Computed values

## 3R-tantalum diselenide
vdW-DF-cx results
remark: without LO-TO splitting
highest phonon wavenumber at q = 0 (without LO–TO splitting): 250 1/cm